compound; space group; system; theory; remark; result; experiment
Co6RhPt; P-6m2; -; DFT-r2SCAN; -; "shear modulus 83 GPa; modulus of elasticity in tension 222 GPa"; -
MnAl4C4; P6_3/mmc; -; DFT-r2SCAN; -; "density ρ 3.48 g/cc; energy relative to competing phases 179 meV/atom; cohesion energy 5.36 eV/atom; N(EF) 0.07 per eV per atom"; -
ZnBe3Se4; P-43m; -; AFQMC on cohesion (against r²SCAN); -; change in cohesive energy on going from DFT to auxiliary-field QMC -0.02 eV/atom; -
CuAuGeSe3; P-1; -; r²SCAN+rVV10; -; "density ρ 6.81 g/cc; energy relative to competing phases 86 meV/atom; cohesion energy 3.51 eV/atom"; -
Mn2Co3Ga; Cmmm; -; DFT-r2SCAN; -; "density ρ 8.36 g/cc; energy relative to competing phases 45 meV/atom; cohesion energy 4.08 eV/atom; N(EF) 0.43 per eV per atom"; -
YSc2Fe4Ni2Si6; I4/mmm; -; DFT-r2SCAN; -; "largest local moment 2.54 Bohr magnetons; magnetization 0.54 T; abs((N_↑ − N_↓)/(N_↑ + N_↓)) at EF 12 %; FM stabilisation energy against the most favourable competing order 8 meV per magnetic atom"; -
CoGaTaS5; P3m1; -; r²SCAN+rVV10; -; enthalpy of formation -0.82 eV/atom; -
NbMnB; P-62m; -; DFT-r2SCAN; -; volume 11.0 Å3/atom; -
rutile manganese(II) fluoride; P4_2/mnm; -; r²SCAN+U; -; "shear modulus 30 GPa; modulus of elasticity in tension 80 GPa"; shear modulus 30.8 GPa (rutile, 298 K, Hill average from single-crystal elastic constants, ultrasonic pulse)
Nb3Mn3ZnSi2; P-62m; -; DFT-r2SCAN; -; enthalpy of formation -0.41 eV/atom; -
CuIn3Si2; P1; -; DFT-r2SCAN; -; enthalpy of formation 0.02 eV/atom; -
ScCr3As3; P4/nmm; -; r²SCAN+rVV10; -; volume 18.1 Å3/atom; -
PtWSe3; R-3m; -; r²SCAN+rVV10; -; net spin moment 0.00 Bohr magnetons per atom; -
Ta2O4(CO3); C2/c; -; r²SCAN+rVV10; -; volume 11.1 Å3/atom; -
InSbSiSe5; P-1; -; r²SCAN+rVV10; -; enthalpy of formation -0.48 eV/atom; -
Sc3GeSe2; Immm; -; DFT-r2SCAN; -; net spin moment 0.00 Bohr magnetons per atom; -
MgAl10O16; R3m; -; DFT-r2SCAN; -; "density ρ 3.64 g/cc; energy relative to competing phases 30 meV/atom; cohesion energy 6.34 eV/atom"; -
Sr6CoRuSi; P6_3/mmc; -; DFT-r2SCAN; -; net spin moment 0.00 Bohr magnetons per atom; -
ScCrF5; Imma; -; r²SCAN+U; the magnetic order is undecided; "largest local moment 3.02 Bohr magnetons; magnetization 0.37 T; FM stabilisation energy against the most favourable competing order 0.0 meV per magnetic atom"; -
NaSrMgBiTe; P4/nmm; -; DFT-HSE06; -; calculated band gap Eg 1.40 eV; -
L21 Fe2NbAl; -; (110) slab, spin polarization neglected; DFT-r2SCAN; -; workfunction 4.50 eV; -
ZrTi2Ni3As; Cmmm; -; DFT-r2SCAN; -; enthalpy of formation -0.54 eV/atom; -
Fr2Te; P6_3/mmc; (11-22) slab; r²SCAN+rVV10; perhaps lowered by a distortion; surface formation energy 0.26 J m⁻²; -
CrNb6O4; P4/mmm; double counting: following, bands: pbesol, kelvin: 600; PBEsol+DMFT at 600 K, paramagnetic; -; "paramagnetic DMFT band gap 0.0 eV; largest screened local moment along one axis from paramagnetic DMFT 2.07 Bohr magnetons; largest single-axis instantaneous local moment from dynamical mean-field theory 2.84 Bohr magnetons"; -